Simulation summary

formula & case & functional & remark & core-level C 1s binding energy (from the vacuum level of the adsorbate-free surface, calibrated to one measured line) [eV] \\
\hline
fluorinated (001)-oriented m-HfO$_2$ slab with 7.6 bridge-bonded F atoms per nm² & C atom (bonded to 3 F and C; C-F 1.33 to 1.37 Å, C-C 1.52 Å) of intact adsorbed hexafluoroacetylacetone (enol), at a coverage of 0.95/nm² & r²SCAN ΔSCF on r²SCAN+rVV10 geometries & its lab check passed, but had no case like this; one of several forms of this termination; the surface is metastable, as it has a lower form; at best metastable, as a reacted form is lower & 297.64 \\